Simulation summary

Crystal	Space group	Case	Method	V_LDA [Å³ per atom]	Energy of formation ΔEf (DFT-LDA) [eV/atom]
Nb3SiC	Cmcm	compare: mixture	DFT-LDA	13.89	-0.703